Calculated properties

formula; space group; system; method; result
double perovskite Sr2EuRuO6; -; -; r²SCAN; "C11 203 GPa; C12 121 GPa; C13 100 GPa; C22 214 GPa; C23 83.4 GPa; C33 245 GPa"
tetragonal Ni3Pt; I4/mmm, tetragonal; -; r²SCAN; site-resolved magnetic moment (Pt) 0.40 μ_B
cubic V2MnCo3Ga2; Pn-3m, cubic; -; r²SCAN; "Ga 4s electron count per atom (filled states) 1.2; mean energy of the filled gallium 4s states measured from the Fermi level -8.07 eV; Ga 4p electron count per atom (filled states) 2.8; mean energy of the filled gallium 4p states measured from the Fermi level -3.95 eV"
Ba3CeSe7; Imm2; -; r2SCAN+rVV10 shifted to the HSE06 gap; "calculated offset of the absorption onset above the band gap 0.10 eV; direct absorption edge (α = 10 μm⁻¹) 2.09 eV; direct contribution to the absorption coefficient at 589 nm 11 per μm; ideal solar cell efficiency for a 0.5 μm thick absorber with direct absorption only 24.2 %"
tetragonal La2AgZn4Ge3; P-4m2, tetragonal; -; r²SCAN; mean ε2 over 800–2500 nm (interband only, no Drude term) 31
trigonal CsKTcF6; P-31c, trigonal; -; HSE06; calculated bandgap 4.54 eV
tetragonal Ca4AgAu5; P4/mmm, tetragonal; -; r²SCAN; "ε2 at 0.5 eV excluding the intraband (Drude) term 72; ε2 at 0.75 eV excluding the intraband (Drude) term 22; ε2 at 1 eV excluding the intraband (Drude) term 13; ε2 at 1.25 eV excluding the intraband (Drude) term 11; ε2 at 1.5 eV excluding the intraband (Drude) term 13; ε2 at 2 eV excluding the intraband (Drude) term 9.6"
trigonal ordered CaAs0.5P0.5; P3m1, trigonal; -; r2SCAN+rVV10; "B/G ratio 1.52; longitudinal wave speed cL 5.66 km/s; speed of sound (transverse waves) 3.35 km/s; Debye-averaged speed of sound 3.71 km/s; Debye temperature TD 378 K; lower limit of lattice thermal conductivity 0.81 W/m-K"
monoclinic Cu2HfSeS2; C2/m, monoclinic; -; r²SCAN; E(VB) − E(VB−1) 0.25 eV
SrCa2Al9; R-3m; -; r²SCAN; "ε2 at 0.5 eV excluding the intraband (Drude) term 119; ε2 at 0.75 eV excluding the intraband (Drude) term 91; ε2 at 1 eV excluding the intraband (Drude) term 49; ε2 at 1.25 eV excluding the intraband (Drude) term 42; ε2 at 1.5 eV excluding the intraband (Drude) term 31; ε2 at 2 eV excluding the intraband (Drude) term 24"
tetragonal CaMg6NiO8; P4/mmm, tetragonal; -; r2SCAN+U; effective mass of holes in the a–b plane 1.2 m_e
CuPt-ordered In0.5Ga0.5Sb; -; -; r2SCAN+rVV10; "Ga quadrupolar coupling constant CQ (absolute value) 3.91 MHz; highest NQR transition frequency for Ga 1.96 MHz"
CaScSi2; Amm2; -; r²SCAN; "ε1 at 633 nm 8.3; imaginary relative permittivity (2nk) at 633 nm 11"
Rb2CuIrCl6; P-3m1; -; r2SCAN+rVV10; conduction-band effective mass 1.30 m_e
hexagonal ordered ZnIn0.5Ga4.5; P6/mmm, hexagonal; -; r²SCAN; "principal EFG component Vzz at the Zn site 3.73 ×10²¹ V/m²; EFG asymmetry (Zn) 0.00; Zn quadrupolar coupling constant CQ (absolute value) 11.0 MHz; highest NQR transition frequency for Zn 3.30 MHz; principal EFG component Vzz at the In site 2.41 ×10²¹ V/m²; EFG asymmetry (In) 0.00"
cubic ordered Sn0.5Si0.5F3; Fm-3m, cubic; 119Sn Mössbauer spectroscopy; r²SCAN; "Sn IS vs. CaSnO3 or SnO2 4.80 mm/s; Sn Mössbauer ΔEQ 0.00 mm/s"